DFT results

formula, symmetry, functional, result
tetragonal BaPtIn6, No. 123, DFT (r2SCAN), imaginary part of the dielectric constant due to interband transitions at 3 eV 15; imaginary part of the dielectric constant due to interband transitions at 5 eV 4.7
monoclinic Y4Rh2Zn5, No. 10, DFT (r2SCAN), imaginary part of the dielectric constant due to interband transitions at 0.5 eV 101; imaginary part of the dielectric constant due to interband transitions at 0.75 eV 52; imaginary part of the dielectric constant due to interband transitions at 1 eV 31; imaginary part of the dielectric constant due to interband transitions at 1.25 eV 25; imaginary part of the dielectric constant due to interband transitions at 1.5 eV 22; imaginary part of the dielectric constant due to interband transitions at 2 eV 15
LiHoSn, P63mc, DFT (r2SCAN), imaginary part of the dielectric constant due to interband transitions at 3 eV 10; imaginary part of the dielectric constant due to interband transitions at 5 eV 9.7
rhombohedral Mg2NiZn3, No. 166, DFT (r2SCAN), imaginary part of the dielectric constant due to interband transitions at 0.5 eV 54; imaginary part of the dielectric constant due to interband transitions at 0.75 eV 41; imaginary part of the dielectric constant due to interband transitions at 1 eV 34; imaginary part of the dielectric constant due to interband transitions at 1.25 eV 33; imaginary part of the dielectric constant due to interband transitions at 1.5 eV 31; imaginary part of the dielectric constant due to interband transitions at 2 eV 25
monoclinic La8RuPd2C, No. 10, DFT (r2SCAN), imaginary part of the dielectric constant due to interband transitions at 0.5 eV 59; imaginary part of the dielectric constant due to interband transitions at 0.75 eV 40; imaginary part of the dielectric constant due to interband transitions at 1 eV 33; imaginary part of the dielectric constant due to interband transitions at 1.25 eV 27; imaginary part of the dielectric constant due to interband transitions at 1.5 eV 21; imaginary part of the dielectric constant due to interband transitions at 2 eV 16
tetragonal RhCuIn2, No. 123, DFT (r2SCAN), imaginary part of the dielectric constant due to interband transitions at 0.5 eV 32; imaginary part of the dielectric constant due to interband transitions at 0.75 eV 27; imaginary part of the dielectric constant due to interband transitions at 1 eV 22; imaginary part of the dielectric constant due to interband transitions at 1.25 eV 9.5; imaginary part of the dielectric constant due to interband transitions at 1.5 eV 6.2; imaginary part of the dielectric constant due to interband transitions at 2 eV 9.4
hexagonal Mo4GaSnC2, No. 187, DFT (r2SCAN), imaginary part of the dielectric constant due to interband transitions at 0.5 eV 52; imaginary part of the dielectric constant due to interband transitions at 0.75 eV 50; imaginary part of the dielectric constant due to interband transitions at 1 eV 36; imaginary part of the dielectric constant due to interband transitions at 1.25 eV 28; imaginary part of the dielectric constant due to interband transitions at 1.5 eV 31; imaginary part of the dielectric constant due to interband transitions at 2 eV 18
MgIrIn, Pmmm, DFT (r2SCAN), imaginary part of the dielectric constant due to interband transitions at 0.5 eV 2.5; imaginary part of the dielectric constant due to interband transitions at 0.75 eV 0.85; imaginary part of the dielectric constant due to interband transitions at 1 eV 1.2; imaginary part of the dielectric constant due to interband transitions at 1.25 eV 2.5; imaginary part of the dielectric constant due to interband transitions at 1.5 eV 3.3; imaginary part of the dielectric constant due to interband transitions at 2 eV 4.4
monoclinic Sr3Cu2As4, No. 12, DFT (r2SCAN), imaginary part of the dielectric constant due to interband transitions at 0.5 eV 18; imaginary part of the dielectric constant due to interband transitions at 0.75 eV 16; imaginary part of the dielectric constant due to interband transitions at 1 eV 18; imaginary part of the dielectric constant due to interband transitions at 1.25 eV 17; imaginary part of the dielectric constant due to interband transitions at 1.5 eV 13; imaginary part of the dielectric constant due to interband transitions at 2 eV 14
tetragonal MgMn2AlGe2, No. 99, DFT (r2SCAN), imaginary part of the dielectric constant due to interband transitions at 0.5 eV 26; imaginary part of the dielectric constant due to interband transitions at 0.75 eV 19; imaginary part of the dielectric constant due to interband transitions at 1 eV 19; imaginary part of the dielectric constant due to interband transitions at 1.25 eV 14; imaginary part of the dielectric constant due to interband transitions at 1.5 eV 16; imaginary part of the dielectric constant due to interband transitions at 2 eV 23
orthorhombic La2Cu5Ga, No. 63, DFT (r2SCAN), imaginary part of the dielectric constant due to interband transitions at 3 eV 11; imaginary part of the dielectric constant due to interband transitions at 5 eV 6.0
orthorhombic Ag5ZnGa2, No. 55, DFT (r2SCAN), imaginary part of the dielectric constant due to interband transitions at 0.5 eV 69; imaginary part of the dielectric constant due to interband transitions at 0.75 eV 36; imaginary part of the dielectric constant due to interband transitions at 1 eV 40; imaginary part of the dielectric constant due to interband transitions at 1.25 eV 28; imaginary part of the dielectric constant due to interband transitions at 1.5 eV 15; imaginary part of the dielectric constant due to interband transitions at 2 eV 6.0
tetragonal Y5PdZn4, No. 123, DFT (r2SCAN), imaginary part of the dielectric constant due to interband transitions at 0.5 eV 36; imaginary part of the dielectric constant due to interband transitions at 0.75 eV 32; imaginary part of the dielectric constant due to interband transitions at 1 eV 27; imaginary part of the dielectric constant due to interband transitions at 1.25 eV 18; imaginary part of the dielectric constant due to interband transitions at 1.5 eV 17; imaginary part of the dielectric constant due to interband transitions at 2 eV 14
Rh5CuZn6, Immm, DFT (r2SCAN), imaginary part of the dielectric constant due to interband transitions at 3 eV 9.8; imaginary part of the dielectric constant due to interband transitions at 5 eV 5.6
hexagonal Sc2ZrGa6, No. 191, DFT (r2SCAN), imaginary part of the dielectric constant due to interband transitions at 0.5 eV 32; imaginary part of the dielectric constant due to interband transitions at 0.75 eV 36; imaginary part of the dielectric constant due to interband transitions at 1 eV 30; imaginary part of the dielectric constant due to interband transitions at 1.25 eV 25; imaginary part of the dielectric constant due to interband transitions at 1.5 eV 23; imaginary part of the dielectric constant due to interband transitions at 2 eV 20
hexagonal Mg2Ni3P, No. 194, DFT (r2SCAN), imaginary part of the dielectric constant due to interband transitions at 3 eV 14; imaginary part of the dielectric constant due to interband transitions at 5 eV 7.3
tetragonal ordered CuGe0.5Si0.5As2, No. 82, DFT (r2SCAN), imaginary part of the dielectric constant due to interband transitions at 0.5 eV 37; imaginary part of the dielectric constant due to interband transitions at 0.75 eV 22; imaginary part of the dielectric constant due to interband transitions at 1 eV 17; imaginary part of the dielectric constant due to interband transitions at 1.25 eV 9.4; imaginary part of the dielectric constant due to interband transitions at 1.5 eV 9.6; imaginary part of the dielectric constant due to interband transitions at 2 eV 5.2
hexagonal Mg3PdPt2In3, No. 189, DFT (r2SCAN), imaginary part of the dielectric constant due to interband transitions at 3 eV 7.8; imaginary part of the dielectric constant due to interband transitions at 5 eV 5.5
tetragonal LaMn2Si2B, No. 123, DFT (r2SCAN), imaginary part of the dielectric constant due to interband transitions at 3 eV 14; imaginary part of the dielectric constant due to interband transitions at 5 eV 11
parkerite-type Ni3Bi2Se2, -, DFT (r2SCAN), imaginary part of the dielectric constant due to interband transitions at 0.5 eV 44; imaginary part of the dielectric constant due to interband transitions at 0.75 eV 36; imaginary part of the dielectric constant due to interband transitions at 1 eV 30; imaginary part of the dielectric constant due to interband transitions at 1.25 eV 26; imaginary part of the dielectric constant due to interband transitions at 1.5 eV 25; imaginary part of the dielectric constant due to interband transitions at 2 eV 18
Y2Pd4Au3, C2/m, DFT (r2SCAN), imaginary part of the dielectric constant due to interband transitions at 0.5 eV 67; imaginary part of the dielectric constant due to interband transitions at 0.75 eV 39; imaginary part of the dielectric constant due to interband transitions at 1 eV 30; imaginary part of the dielectric constant due to interband transitions at 1.25 eV 23; imaginary part of the dielectric constant due to interband transitions at 1.5 eV 18; imaginary part of the dielectric constant due to interband transitions at 2 eV 15
Pt8Au, Immm, DFT (r2SCAN), imaginary part of the dielectric constant due to interband transitions at 3 eV 11; imaginary part of the dielectric constant due to interband transitions at 5 eV 4.5
orthorhombic Fe2Co3Zn, No. 65, DFT (r2SCAN), imaginary part of the dielectric constant due to interband transitions at 3 eV 18; imaginary part of the dielectric constant due to interband transitions at 5 eV 4.8
Hf2ZrNi2, P4/mbm, DFT (r2SCAN), imaginary part of the dielectric constant due to interband transitions at 3 eV 11; imaginary part of the dielectric constant due to interband transitions at 5 eV 9.7
tetragonal ScCoRu2C, No. 123, DFT (r2SCAN), imaginary part of the dielectric constant due to interband transitions at 3 eV 25; imaginary part of the dielectric constant due to interband transitions at 5 eV 9.3
tetragonal CaSc2Pd2, No. 127, DFT (r2SCAN), imaginary part of the dielectric constant due to interband transitions at 0.5 eV 98; imaginary part of the dielectric constant due to interband transitions at 0.75 eV 33; imaginary part of the dielectric constant due to interband transitions at 1 eV 25; imaginary part of the dielectric constant due to interband transitions at 1.25 eV 20; imaginary part of the dielectric constant due to interband transitions at 1.5 eV 17; imaginary part of the dielectric constant due to interband transitions at 2 eV 9.9
tetragonal SrYBi, No. 139, r2SCAN+rVV10, imaginary part of the dielectric constant due to interband transitions at 0.5 eV 9.7; imaginary part of the dielectric constant due to interband transitions at 0.75 eV 7.9; imaginary part of the dielectric constant due to interband transitions at 1 eV 7.6; imaginary part of the dielectric constant due to interband transitions at 1.25 eV 7.2; imaginary part of the dielectric constant due to interband transitions at 1.5 eV 5.4; imaginary part of the dielectric constant due to interband transitions at 2 eV 4.3
monoclinic NiPd2Te4, No. 12, DFT (r2SCAN), imaginary part of the dielectric constant due to interband transitions at 0.5 eV 134; imaginary part of the dielectric constant due to interband transitions at 0.75 eV 81; imaginary part of the dielectric constant due to interband transitions at 1 eV 51; imaginary part of the dielectric constant due to interband transitions at 1.25 eV 33; imaginary part of the dielectric constant due to interband transitions at 1.5 eV 23; imaginary part of the dielectric constant due to interband transitions at 2 eV 15
tetragonal ordered SrIn0.5Ga1.5Al2, No. 115, DFT (r2SCAN), imaginary part of the dielectric constant due to interband transitions at 3 eV 23; imaginary part of the dielectric constant due to interband transitions at 5 eV 4.2
Hf8CN4, R-3m, DFT (r2SCAN), imaginary part of the dielectric constant due to interband transitions at 0.5 eV 33; imaginary part of the dielectric constant due to interband transitions at 0.75 eV 27; imaginary part of the dielectric constant due to interband transitions at 1 eV 32; imaginary part of the dielectric constant due to interband transitions at 1.25 eV 30; imaginary part of the dielectric constant due to interband transitions at 1.5 eV 23; imaginary part of the dielectric constant due to interband transitions at 2 eV 19
tetragonal Hf3RuZn2, No. 123, DFT (r2SCAN), imaginary part of the dielectric constant due to interband transitions at 3 eV 13; imaginary part of the dielectric constant due to interband transitions at 5 eV 11
La2RhCu3Sb4, P-4m2, DFT (r2SCAN), imaginary part of the dielectric constant due to interband transitions at 3 eV 12; imaginary part of the dielectric constant due to interband transitions at 5 eV 8.0